First-principles data

Compound & Space group & System & Theory & Remark & Surface energy [J/m2] \\
\hline
L10 MgIn(1 1 0) slab & - & slab thickness = 18.3 Å & DFT-PBE & doubtful: it includes the strain energy of another functional's geometry & 0.5 \\
ZrS & P4/nmm & (001) surface, 21.4 Å film & DFT-PBEsol & doubtful: it includes the strain energy of another functional's geometry & 0.5 \\